| Formula | Symmetry | System | Functional | Remark | Result |
|---|---|---|---|---|---|
| Si$_{5}$CGe$_{4}$ (11-20) | R3m | 7.5 Å film | PBEsol | - | D(E) averaged from about 0.2 eV below to about 0.2 eV above E$_{F}$ 0.260 states/eV per atom |
| PdNiGe2 | Pmn21 | - | optB88-vdW | - | D(E) averaged from about 0.2 eV below to about 0.2 eV above E$_{F}$ 0.332 states/eV per atom |
| TiRuO$_{4}$ (100) | P-42$_{1}$m | 9.3 Å film | r2SCAN | - | D(E) averaged from about 0.2 eV below to about 0.2 eV above E$_{F}$ 0.592 states/eV per atom |
| NiAl$_{5}$ (001) | P2/m | 19.7 Å film | r2SCAN | doubtful: the cells may differ in a second way, such as a distortion that only some of them made, so their differences needn't come from the stated change | D(E) averaged from about 0.2 eV below to about 0.2 eV above E$_{F}$ 0.375 states/eV per atom |
| NbSe2 | P63/mmc | sheet, 1 layer | LDA | - | D(E) averaged from about 0.2 eV below to about 0.2 eV above E$_{F}$ 0.891 states/eV per atom |
| CoFe | - | film, in (010) orientation,, about 8 Å thick ({110} on the underlying cubic axes), with Mn for the outermost Fe | optB86b-vdW | - | D(E) averaged from about 0.2 eV below to about 0.2 eV above E$_{F}$ 1.044 states/eV per atom; near-E$_{F}$ spin polarization -27.92 %; largest on-site spin moment 3.166 μ_B |
| AgSe | - | (110) film, about 10 Å thick | PBE | - | D(E) averaged from about 0.2 eV below to about 0.2 eV above E$_{F}$ 0.928 states/eV per atom |
| FeCo$_{2}$ (0001) | P-3m1 | 12.3 Å film | PBEsol | - | D(E) averaged from about 0.2 eV below to about 0.2 eV above E$_{F}$ 1.258 states/eV per atom; near-E$_{F}$ spin polarization -73.27 %; largest on-site spin moment 2.527 μ_B |